Simulation summary

| crystal | symmetry | system | theory | remark | result | measured |
|---|---|---|---|---|---|---|
| KNa$_3$Ga$_6$ | I4mm | - | PBE | doubtful: it includes the strain energy of another functional's geometry | formation enthalpy -0.1 eV/atom | - |
| w-BN | P6$_3$mc | O substitutional on N (O$_{N}$), site fraction 1/18 | PBE+D3 | - | calculated largest energy gap near the Fermi level 5.112 eV; calculated energy of the lowest unoccupied state relative to the highest occupied state 0.000 eV | undoped BN (hexagonal, P63/mmc): band gap = 6.4 eV (approximate) |
| CsRbAu$_2$Se$_2$ | Amm2 | - | PBE | - | atomic volume 38 Å^3/atom | - |
| SnSiO$_4$ | Cmmm | - | rigid-ion Morse (force field) | - | bulk modulus B 259 GPa | - |